Simulation summary

We ran TASK on N on O's site near the interface of amorphous HfO2 on amorphous SiO2 (1.3 Å into the amorphous HfO2 from interface 1, at a site bonded to 3 Hf) (remark: one site in one model; shallow levels aren't counted; includes a wider rearrangement of the stack; a more oxidized form may be more stable) and found that its equilibrium trap charge state with E$_{F}$ at E$_{v}$ of a-HfO$_{2}$ is 5 e and its stable charge state with the Fermi level at the conduction band minimum of a-HfO$_{2}$ is -1 e.

We ran DFT-r2SCAN on Hf replacing Al near the interface of an amorphous HfO$_{2}$ layer on amorphous Al$_{2}$O$_{3}$ (0.4 Å from interface 1 in a-Al$_{2}$O$_{3}$, coordinated by 5 O) (remark: one site in one model; shallow levels aren't counted) and found that its equilibrium trap charge state with E$_{F}$ at E$_{v}$ of a-HfO$_{2}$ is 1 e and its stable charge state with the Fermi level at the conduction band minimum of a-HfO$_{2}$ is -1 e.